Q: What does r²SCAN give for In4Hf3O12 (space group P1, no. 1)?
A: The median optical transition energy is 9.050 eV.

Q: What does GGA-PBEsol give for an AgTeI(010) slab (space group C2/m, no. 12) (d_slab = 10.5 Å)?
A: The surface energy per unit area is 0.38 J m-2.

Q: What does MS-PBEl give for a neutral Bi antisite on the Sb site (Bi_{Sb}) in Pt2BiSb (space group P-6m2, no. 187) (32-atom simulation cell)?
A: The average DOS within approximately ±0.4 eV of the Fermi level is 0.482 states/eV per atom.

Q: What does r²SCAN give for Sr5Zn2 (space group C2/c)?
A: The average DOS within approximately ±0.4 eV of the Fermi level is 1.118 states/eV per atom.

Task: estimate the HSE06+D3(BJ) result for Se substituting for S (site 3 of 6) in HfTaSnS6 (space group P3m1) (1 in 24).
Answer: average DOS within approximately ±0.4 eV of the Fermi level 0.183 states/eV per atom

Task: estimate the r²SCAN result for a neutral Te vacancy (V_{Te}) (site 1 of 2) in a sheet of Ta2Te2Se (vs. pure elements, 30 atoms/cell).
Answer: energy of formation 2.60 eV

Q: What does GGA-PBEsol give for a MoNi2Si3(11-20) slab (space group R3m, no. 160) (d_slab = 3.7 Å)?
A: The work function φ is 4.70 eV.

Q: What does r2SCAN+D3(BJ) give for a neutral W vacancy (V_{W}) (site 1 of 2) in TaW2MoSe8 (space group Cm, no. 8) (24-atom simulation cell) (remark: doubtful: the average over energy may be far from the value at the Fermi level itself, and can even change the other way)?
A: The average DOS within approximately ±0.4 eV of the Fermi level is 0.363 states/eV per atom.